Relaxed structures from a DFT study of an extra B atom in amorphous Ta4N5

They can include metastable forms, forms that only their symmetry keeps from distorting, and reference structures, such as a clean host or a free molecule. Many lattices were held, and may come from another functional. Learned potentials proposed many of the starting structures, and made any amorphous part.

A cell of the glass with one added B atom (1 B, 65 N and 52 Ta atoms), relaxed in r2SCAN:
118
Lattice="11.4578 0.0755 -0.0784 0.0746 11.0263 -0.0759 -0.0789 -0.076 11.0974" pbc="T T T"
N 8.525 3.497 -0.08
N 3.628 3.125 -0.014
Ta 6.364 7.701 0.133
Ta 4.412 5.24 0.205
Ta 10.699 4.76 0.275
N 0.238 6.585 0.327
Ta 9.741 10.109 0.286
Ta 0.795 8.602 0.418
N 8.099 8.66 0.56
Ta 3.755 8.667 0.662
N 3.679 10.65 0.735
N 6.755 0.798 0.845
N 1.492 1.609 0.808
Ta 5.471 2.584 0.919
N 6.306 5.914 1.103
N 10.408 0.991 1.162
Ta 9.916 7.505 1.23
Ta 8.512 1.957 1.291
N 1.157 4.144 1.261
Ta 8.22 5.047 1.667
N 2.404 7.861 1.8
N 0.93 10.017 1.843
N 5.536 8.719 1.901
N 9.846 3.781 2
N 3.472 5.355 1.986
Ta 1.422 6.081 1.959
Ta 5.319 10.977 1.988
Ta 0.059 2.521 2.123
N 6.928 3.333 2.054
N 4.052 1.669 2.2
Ta 2.957 3.406 2.172
N 9.633 9.508 2.336
Ta 2.257 0.416 2.393
Ta 7.615 8.884 2.617
N 8.535 6.997 2.782
Ta 5.607 4.841 2.884
Ta 10.965 10.984 2.976
N 8.864 1.493 3.358
Ta 1.457 8.798 3.438
Ta 10.198 5.272 3.518
N 7.711 4.906 3.735
N 0.725 6.085 3.744
N 6.501 10.28 3.711
Ta 10.245 8.155 3.985
Ta 7.351 2.814 4.091
N 5.376 6.438 4.118
Ta 5.167 8.495 4.091
Ta 4.52 1.971 4.218
N 2.813 3.477 4.171
N 11.348 3.557 4.168
N 1.375 10.826 4.184
B 5.219 10.783 4.2
Ta 1.404 2 4.605
Ta 7.553 6.837 4.736
N 3.201 8.504 4.664
N 8.447 8.832 4.704
N 5.435 3.782 4.872
Ta 9.997 2.067 4.972
Ta 3.305 10.523 5.153
N 9.767 6.423 5.292
N 0.527 8.38 5.321
Ta 1.119 4.932 5.41
Ta 7.783 10.636 5.352
N 6.594 1.539 5.739
N 8.597 3.404 5.713
N 3.112 1.558 5.81
Ta 11.467 10.5 5.767
N 2.992 5.671 5.915
N 6.043 8.075 5.88
N 9.414 0.355 6.041
Ta 3.403 3.601 6.231
Ta 5.145 6.186 6.18
Ta 2.324 7.485 6.192
N 0.28 1.491 6.277
N 7.133 5.65 6.365
Ta 6.579 3.587 6.623
Ta 11.007 7.359 6.798
N 11.352 4.847 6.881
Ta 9.249 4.948 6.902
N 1.949 10.174 6.875
N 7.333 10.119 7.147
N 4.555 10.578 7.059
N 4.866 4.574 7.507
N 10.756 9.43 7.476
N 4.119 7.539 7.571
Ta 5.989 0.972 7.687
Ta 2.995 0.845 7.761
Ta 0.259 2.898 7.765
Ta 5.616 9.104 7.758
N 1.262 7.456 8.015
Ta 9.28 10.843 7.953
N 2.385 2.909 8.114
N 9.556 6.717 8.061
N 8.007 4.17 8.334
N 10.501 1.293 8.47
Ta 1.1 9.521 8.649
N 7.712 1.174 8.913
Ta 4.338 3.317 8.939
Ta 2.966 7.024 9.092
Ta 9.117 2.665 9.224
N 1.773 0.348 9.32
N 4.569 1.234 9.271
N 7.006 6.878 9.423
N 8.706 9.633 9.495
Ta 8.811 7.579 9.592
N 11.106 3.511 9.707
N 2.829 5.122 9.71
N 5.749 9.268 9.795
Ta 7.361 4.938 10.001
N 2.302 8.632 10.133
Ta 7.064 10.738 10.08
N 11.353 10.091 10.19
Ta 11.363 1.131 10.37
Ta 1.644 3.585 10.355
N 5.747 3.871 10.382
N 4.367 7.048 10.627
Ta 2.998 1.025 10.681
N 8.987 5.981 10.967

A cell of the glass with one added B atom (1 B, 65 N and 52 Ta atoms), relaxed in r2SCAN:
118
Lattice="11.4578 0.0755 -0.0784 0.0746 11.0263 -0.0759 -0.0789 -0.076 11.0974" pbc="T T T"
N 3.637 3.068 0.015
Ta 6.315 7.704 0.09
Ta 4.405 5.239 0.179
Ta 10.745 4.755 0.291
N 0.275 6.556 0.297
Ta 9.713 10.08 0.269
Ta 0.811 8.608 0.433
N 8.111 8.597 0.503
Ta 3.772 8.744 0.647
N 1.45 1.575 0.769
N 3.761 10.736 0.791
N 6.698 0.82 0.893
Ta 5.444 2.559 0.98
N 6.323 5.928 1.1
N 10.371 0.954 1.191
Ta 8.495 1.901 1.215
Ta 9.964 7.473 1.195
N 1.201 4.133 1.295
Ta 8.262 4.999 1.593
N 2.434 7.888 1.787
Ta 1.461 6.101 1.937
N 5.509 8.669 1.933
N 0.924 10.018 1.856
N 6.917 3.348 2.033
N 9.837 3.698 2.02
N 3.508 5.387 1.981
Ta 0.084 2.501 2.118
N 4.075 1.722 2.341
Ta 3 3.447 2.271
N 9.621 9.443 2.347
Ta 2.268 0.428 2.403
Ta 5.239 10.983 2.351
Ta 7.613 8.726 2.496
Ta 5.606 4.924 2.837
N 8.67 7.003 2.82
Ta 10.939 10.96 2.991
Ta 1.46 8.787 3.447
N 8.675 1.34 3.513
Ta 10.225 5.277 3.455
N 6.69 10.146 3.609
N 7.78 4.939 3.658
N 0.748 6.127 3.718
Ta 10.229 8.182 4.028
Ta 7.381 2.938 4.075
Ta 5.221 8.552 4.071
N 11.396 3.591 4.172
N 5.39 6.48 4.158
N 1.374 10.813 4.185
N 2.836 3.505 4.25
Ta 4.534 2.058 4.363
Ta 1.393 1.99 4.624
N 3.243 8.528 4.628
N 5.551 3.845 4.745
Ta 7.573 6.707 4.701
Ta 7.621 0.174 5.013
Ta 10.069 2.105 5.017
N 8.456 8.693 5.013
Ta 3.328 10.568 5.049
N 9.845 6.338 5.263
N 0.517 8.368 5.333
Ta 1.112 4.986 5.414
N 8.594 3.477 5.66
N 3.123 1.543 5.829
N 6.532 1.677 5.767
Ta 11.454 10.493 5.751
N 2.974 5.722 5.931
N 6.193 8.144 5.935
N 9.407 0.374 5.994
B 7.432 8.963 5.977
Ta 5.141 6.215 6.225
Ta 2.357 7.569 6.199
N 0.317 1.464 6.312
Ta 3.288 3.613 6.332
N 7.12 5.652 6.376
Ta 6.518 3.647 6.628
Ta 11.031 7.273 6.793
N 1.969 10.096 6.846
Ta 9.312 4.86 6.91
N 7.348 10.094 6.915
N 11.411 4.942 6.968
N 4.56 10.548 7.009
N 4.811 4.579 7.488
N 10.75 9.445 7.474
N 4.135 7.577 7.595
Ta 2.939 0.792 7.729
Ta 5.935 0.944 7.683
Ta 0.194 2.919 7.772
Ta 5.593 9.139 7.866
Ta 9.261 10.825 7.852
N 9.507 6.735 8.004
N 1.261 7.445 8.019
N 2.384 2.877 8.156
N 8 4.124 8.321
N 10.455 1.258 8.474
Ta 1.082 9.507 8.619
N 7.673 1.143 8.831
Ta 4.368 3.26 8.953
Ta 2.954 7.017 9.107
N 4.531 1.187 9.238
Ta 9.088 2.622 9.243
N 1.698 0.339 9.29
N 6.968 6.879 9.387
N 8.644 9.639 9.445
Ta 8.785 7.577 9.553
N 11.113 3.432 9.747
N 2.791 5.115 9.763
N 5.689 9.316 9.885
Ta 7.351 4.936 9.969
N 2.307 8.65 10.116
Ta 7.058 10.779 10.117
N 11.328 10.048 10.195
Ta 11.32 1.073 10.379
Ta 1.661 3.518 10.378
N 5.741 3.866 10.386
Ta 2.971 0.986 10.637
N 4.339 7.052 10.626
N 9.002 5.957 10.921
N 8.39 3.394 11.01
